Simulation summary

The (100) surface of tetragonal lithium iron arsenide (LiFeAs) in No. 129 (film thickness 3.7 Å) was studied in r²SCAN+rVV10 (remark: doubtful), where its computed band gap equals 0.0 eV.
Within HSEsol, the (110) surface of beta-cristobalite silicon dioxide in No. 122 (film thickness 7.1 Å) is found to have an electron affinity of 4.1 eV. Experiment gives SiO2 (phase not stated) an electron affinity of 0.9 eV.
Within DFT-PBEsol, the (001) surface of gamma-TiCu in No. 129 (film thickness 17.5 Å) is found to have a mean distance to the nearest neighbour of 2.563 Å, a distance between the film's outermost nuclei of 15.71 Å and a shortest distance between two atoms of 2.527 Å.
A neutral As vacancy in GaAlAsSb in R3m (28-atom cell) was studied in DFT-PBE, where its computed gap between filled and empty levels equals 0.000 eV.
Within DFT-PBEsol, hexagonal Ge1 Sn1 in No. 186 is found to have a volume of 29 Å³/atom.
The (010) surface of Pb2Bi2Te5 in Cm (9.5 Å film) was studied in HSE06@PBE (remark: doubtful: the step to a band edge, which was taken from another method's bands, may not hold here), where its computed smallest direct gap equals 0.882 eV.
Within DFT-PBE, a Na_K center in tetragonal F6 K2 Mg1 Zn1 in No. 139 (1 out of 6) is found to have a lattice constant a of 5.764 Å, a lattice constant c of 8.146 Å, a mean distance from the doped site to its 12 nearest neighbours of 2.855 Å and a change in volume per atom of -1.030 %.
Within DFT-PBE, Cl substituting for S (next to 1 Ca and 3 Cd) in CdHgCa2S4 in P3m1 (1 in 16) is found to have a lattice constant a of 4.424 Å, a lattice constant c of 13.88 Å, a mean distance from the doped site to its 4 nearest neighbours of 2.914 Å and a change in volume per atom of 1.907 %.
S substituting for I in BaScO2I in C2/c (1 in 6) was studied in DFT-PBEsol (remark: doubtful), where its largest spin moment on one atom equals 0.711 μB.
A Sb_Ga[0] center (site 1 of 3) in monoclinic Al2 As4 Ga3 Sb1 in No. 8 (30-atom simulation cell, with respect to the elemental phases) was studied in DFT-PBE, where its formation energy equals 2.1 eV.
orthorhombic Fe1 Mn1 Ni2 in No. 47 was studied in DFT-PBE, where its formation energy equals 0.0 eV/atom.
monoclinic Ge1 Pd1 Pt1 Si1 in No. 6 was studied in PET-MAD-S 1.6 (machine-learned potential), where its volume equals 16 Å³/atom.
Within MACE-MPA-0 (machine-learned potential), the (100) surface of Au3CuSn4 in C2/m (16.5 Å film) is found to have a surface energy of 0.7 J/m2.
Within HSEsol, CdHgSSe in P3m1 is found to have a computed widest gap near the Fermi level of 0.769 eV and a computed gap between filled and empty levels of 0.769 eV.
A sheet of W2S3Te in Pmn21 (2 layers) was studied in DFT (LDA) (remark: doubtful), where its ionization potential equals 6.0 eV.
Within MACE-MPA-0 (machine-learned potential), monoclinic Co3 Ge4 Pd1 in No. 12 is found to have a shear modulus (Hill average) of 62.42 GPa and a Young's modulus (Hill average) of 164.6 GPa.
Within HSEsol, a Pb_Bi center in a sheet of Bi1 S3 Sb1 (1 out of 4) is found to have a computed widest gap near the Fermi level of 0.909 eV, a computed gap between filled and empty levels of 0.000 eV and a largest spin moment on one atom of 0.095 μB.
Within PBE+D3(BJ), a sheet of HfSSe in P3m1 (5 layers) is found to have a mean distance to the nearest neighbour of 2.584 Å, a height between the outermost atoms of 26.76 Å and a mean spacing of the layers of 5.930 Å.
Within HSE06@PBE, the (11-20) surface of trigonal Cd1 Mg1 S1 Se1 in No. 156 (film thickness 8.3 Å) is found to have a computed band gap of 3.3 eV.
Within DFT-r2SCAN, the (100) surface of tetragonal Ge2 La1 Pd2 in No. 139 (film thickness 6.5 Å) is found to have a work function of 3.9 eV.
The (100) surface of Ti3Ta2NbC6 in C2/m (9.3 Å film) was studied in DFT-r2SCAN, where its density of states within about 0.2 eV of the Fermi level equals 0.422 states/eV per atom.
Within PET-MAD-S 1.6 (machine-learned potential), a W_Hf center in rock-salt hafnium monocarbide (1 out of 16) is found to have a substitution energy of 2.0 eV.
A (10-10) film of Pd (about 9 Å thick, with Rh for the outermost Pd) was studied in DFT (LDA) (remark: doubtful), where its density of states within about 0.2 eV of the Fermi level equals 1.997 states/eV per atom.
cubic Al4 As1 P3 in No. 215 was studied in revPBE+D3(BJ), where its formation energy equals -0.5 eV/atom.
Within LAK, a Si_i[0] center in orthorhombic magnesium silicon nitride (32-atom simulation cell, with respect to the elemental phases) (remark: doubtful: it includes the strain energy of another functional's geometry) is found to have a formation energy of 9.3 eV.
A neutral Se vacancy (site 2 of 4) in a sheet of GeSb2Se4 (28-atom cell, from the pure elements) was studied in PET-OMat-S (machine-learned potential) (remark: doubtful: it includes the strain energy of another functional's geometry), where its formation energy equals 1.4 eV.
Within rVV10, a Sn_Pb[0] center (site 1 of 2) in rhombohedral O6 Pb2 Sn1 Ti1 in No. 160 (30-atom simulation cell, with respect to the elemental phases) (remark: doubtful: it includes the strain energy of another functional's geometry) is found to have a formation energy of 0.3 eV.
A Va_Mg[0] center (site 4 of 4) in trigonal Ca3 Mg8 Sr1 in No. 156 (36-atom simulation cell, with respect to the elemental phases) was studied in DFT-PBEsol, where its formation energy equals 1.1 eV.
Within PET-OMAD-S (machine-learned potential), monoclinic Al2 As5 Ga2 In1 in No. 8 is found to have a formation energy of -0.3 eV/atom.
A film, in (11-20) orientation, of indium(III) nitride (InN) (≈7 Å thick, In → Sc substitution at the outermost In sites) was studied in DFT-PBE, where its electron affinity equals 2.5 eV.
Within GLLB-SC, a free-standing 2D crystal of S1 Se1 Zr1 is found to have a hole mass (harmonic mean over directions) of 0.244 m_e.
Within DFT-r2SCAN, a Se_Ag[0] center in tetragonal Ag4 Na4 S1 Se1 Te2 in No. 107 (periodic cell with 24 atoms) is found to have a mean outward shift of the defect site's first shell of neighbours of 0.019 Å and a largest shift of a host atom of 0.624 Å.